Simulation summary

Task: estimate the DFT-r2SCAN result for a Ga atom (bonded to 4 O; 3.62 Å from the defect) at an O vacancy (charge 0; the missing O was bonded to 2 Ga and 1 Zn; nearest metals Ga at 1.5 Å, Ga at 1.7 Å, Zn at 2.6 Å, Zn at 3.2 Å and Ga at 3.6 Å) in amorphous gallium-zinc oxide (2:1 Ga:Zn) (remark: such values missed their lab check; a learned potential made the glass).
Answer: ⁷¹Ga C_Q -6.7 MHz and quadrupolar asymmetry parameter η$_Q$ 0.25

Q: What does r²SCAN with semicore states give for a Ga atom (bonded to 6 O at 1.92 to 2.04 Å) in amorphous oxide with a metal composition of In:Ga:Zn = 1:4:1 (non-defective cell, melt-quench realization 4) (remark: such values missed their lab check; a learned potential made the glass)?
A: The ⁷¹Ga C_Q is 11.9 MHz.

Q: What does DFT-r2SCAN give for a Ga atom (bonded to 5 O; 3.94 Å from the defect) at an O vacancy holding two H (charge +2; as one H on metal and a hydroxyl; the missing O was bonded to 3 Ga; nearest metals Ga at 1.9 Å, Ga at 2.3 Å, Ga at 2.5 Å, Ga at 2.7 Å and Ga at 2.9 Å) in a-Ga$_2$O$_3$ (remark: such values missed their lab check; a learned potential made the glass)?
A: The ⁷¹Ga C_Q is -7.2 MHz and the quadrupolar asymmetry parameter η$_Q$ is 0.20.

Q: What does HSE06 on r²SCAN geometries give for a Ga atom (bonded to 5 O; 3.52 Å from the defect) at interstitial H (charge -1; as H on metal; nearest metals Zn at 1.7 Å, Ga at 1.7 Å, Ga at 2.6 Å, Ga at 2.6 Å and Ga at 3.3 Å) in amorphous Ga-Zn oxide (Ga:Zn = 5:1) (remark: such values missed their lab check; a learned potential made the glass; usually not the lowest form at this charge; the sign means little, as η is near 1)?
A: The ⁷¹Ga C_Q is 5.8 MHz.